With PBE+D3(BJ), we obtain for a 2D sheet of Sb₄SSe₂Te₃ (space group Cm, #8) (3 ML) a calculated VBM–CBM gap of 0.3 eV.